DFT results

| crystal | symmetry | theory | net spin moment [μB per atom] |
|---|---|---|---|
| HfCuF6 | R-3, no. 148 | MVS | 0.1 |